| Formula | Space group | Functional | Mean electron effective mass [m_e] |
|---|---|---|---|
| triclinic C$_{12}$H$_{24}$N$_{6}$O$_{6}$S$_{4}$ | #2 | r²SCAN+rVV10 | 4.30 |